First-principles data

tetragonal CuFe2Pd3 (P4/mmm, No. 123); r²SCAN+rVV10; formation energy per atom -0.1 eV/atom